Compound	Space group	Method	Result
Cd3HgS3Te	R3m	LC-ωPBE	elastic constant C33 101.7 GPa; elastic constant C44 16.33 GPa; Poisson's ratio (Hill average) 0.366; longitudinal speed of sound in a polycrystal 3.888 km/s; transverse speed of sound in a polycrystal 1.787 km/s; elastic Debye temperature 200.8 K
Al4NP2Sb	P-4m2	HSE03	elastic constant C33 117.8 GPa; elastic constant C44 55.52 GPa; Poisson's ratio (Hill average) 0.275; Vickers hardness (empirical estimate) 7.419 GPa; longitudinal speed of sound in a polycrystal 6.897 km/s; transverse speed of sound in a polycrystal 3.840 km/s
Ti5Ru	P4/mmm	HSE	elastic constant C33 186.5 GPa; elastic constant C44 84.09 GPa; Poisson's ratio (Hill average) 0.275; longitudinal speed of sound in a polycrystal 6.505 km/s; transverse speed of sound in a polycrystal 3.624 km/s; elastic Debye temperature 474.2 K
K2LiAs	R3m	GGA-PBEsol	elastic constant C33 5.11 GPa; elastic constant C44 8.13 GPa; Poisson's ratio (Hill average) 0.195; longitudinal speed of sound in a polycrystal 2.992 km/s; transverse speed of sound in a polycrystal 1.842 km/s; elastic Debye temperature 194.9 K